Simulation summary

At the HSE06-D3(BJ)//r²SCAN+rVV10 level, a neutral P atom on N's site in clean AlN(11-20) (1.07 nm² cell) (remark: r2SCAN+rVV10 missed its lab check) shows a segregation energy from the fifth atomic layer to the top atomic layer (negative if favourable) of -3.21 eV, a segregation energy from the fifth atomic layer to the second atomic layer (negative if favourable) of -0.46 eV, a segregation energy from the fifth atomic layer to the third atomic layer (negative if favourable) of -0.37 eV and a segregation energy from the fifth atomic layer to the fourth atomic layer (negative if favourable) of -0.04 eV.
According to HSE06-D3(BJ)//r²SCAN+rVV10, a neutral Sn atom on Si's site in 4H-SiC(11-20) surface covered with H atoms (in-plane supercell area of 1.07 nm²) (remark: r2SCAN+rVV10 missed its lab check) has a segregation energy from the fifth atomic layer to the top atomic layer (negative if favourable) of -0.70 eV, a segregation energy from the fifth atomic layer to the second atomic layer (negative if favourable) of -0.19 eV, a segregation energy from the fifth atomic layer to the third atomic layer (negative if favourable) of -0.05 eV and a segregation energy from the fifth atomic layer to the fourth atomic layer (negative if favourable) of -0.01 eV.
At the RPBE//r²SCAN+rVV10 level, a neutral Ga atom on Al's site in clean AlN(11-20) surface (in-plane supercell area of 1.07 nm²) (remark: r2SCAN+rVV10 missed its lab check) shows a segregation energy from the fifth atomic layer to the top atomic layer (negative if favourable) of -0.40 eV, a segregation energy from the fifth atomic layer to the second atomic layer (negative if favourable) of 0.01 eV, a segregation energy from the fifth atomic layer to the third atomic layer (negative if favourable) of -0.03 eV and a segregation energy from the fifth atomic layer to the fourth atomic layer (negative if favourable) of 0.00 eV.